{"formula": "Ta₂Ag₉Ni", "sg": "I4/mmm", "case": "67% unlike-species pairs, I4/mmm ordering", "xc": "MACE-MPA-0 (machine-learned potential)", "v_t (polycrystal) [km/s]": 1.703, "θ_D from the mean sound velocity [K]": 219.9}
{"formula": "Hf₂Zr₄RuSn₂", "sg": "Amm2", "xc": "rVV10", "calculated bandgap energy [eV]": 0.00}
{"formula": "Rb₂SrCdBi₂", "sg": "P4̄m2", "xc": "r²SCAN+D4+SOC", "ΔE_f [eV atom⁻¹]": -0.65}
{"formula": "LaNi4Co", "sg": "Cmmm", "xc": "BLYP", "remark": "doubtful: it includes the strain energy of another functional's geometry", "ΔE_f [eV atom⁻¹]": -0.23, "observed": "LaNi4Co (CaCu5 type, P6/mmm): formation enthalpy = -147.3 kJ/mol (298 K)"}
{"formula": "TiTaCoSi₂", "sg": "I4̄m2", "xc": "DFT (r2SCAN)", "remark": "doubtful", "ΔE_f [eV atom⁻¹]": -0.25}
{"formula": "CdInAsTe", "sg": "R3m", "xc": "PBEsol0", "calculated bandgap energy [eV]": 1.07}
{"formula": "C40 chromium disilicide", "xc": "hybrid DFT (HSE06)", "cell length a [Å]": 4.348, "lattice parameter c [Å]": 6.276, "crystallographic density D_x [g/cc]": 5.245, "mean nearest-neighbour (NN) spacing [Å]": 2.438, "minimum first-shell distance around Si [Å]": 2.437, "maximum first-shell bond length around silicon [Å]": 2.515, "observed": "a = 4.42 Å (γ hP9), density = 5 g/cm³ (300 K)"}
{"formula": "In₈Se₃", "sg": "R3̄m", "case": "in the Bi₈Se₃ lattice", "xc": "r²SCAN+rVV10", "calculated bandgap energy [eV]": 0.00}